Computed values

An O atom (bonded to 2 Ga and 2 Zn; 2.71 Å from the defect) at interstitial H (charge -1; as H on metal; nearest metals Zn at 1.6 Å, Zn at 2.6 Å, Ga at 2.7 Å, Zn at 3.1 Å and In at 3.1 Å) in low-density non-crystalline InGaZnO₄ (mass density 5.24 g/cm³) was studied in LAK on r²SCAN geometries (remark: such values missed their lab check; a learned potential made the glass; usually not the lowest form at this charge), where its nuclear quadrupole coupling constant C_Q of ¹⁷O equals 2.89 MHz.